Computed values

RPBE//rev-vdW-DF2 gives adsorbed [Rh(acac)(CO)] on the (100) surface of rhodium (acac: acetylacetonate) (remark: the same calculation in rev-vdW-DF2 missed its lab check) a formation energy (reference phases: Rh(s), CH4(g), H2O(g), H2(g)) of 7.82 eV.

hybrid DFT (HSE06) gives V_Si near the nitrided SiO2/4H-SiC interface on the polar faces (5.8 Å into the 4H-SiC from interface 1, the Si face, (0001), of 4H-SiC against nitrided SiO2, at a site bonded to 4 C, Fermi level at the VBM of 4H-SiC, against Si) (remark: one site in one model; the defect moves or rebonds away from this site; includes a wider rearrangement of the stack; not checked against measurements) an E^f (q = +1) of 4.73 eV.

rev-vdW-DF2 gives the cyclo[C(CH2CH3)(O)CHCHCHCH] surface species on iridium (100) (remark: this method missed its lab check) a ΔE_f (vs. CH4(g), H2O(g), H2(g)) of 4.89 eV.